{"formula": "Mo3 Se8 Ti1", "sg": "Imm2, No. 44", "xc": "hybrid DFT (HSE06)", "calculated band gap [eV]": 0.0}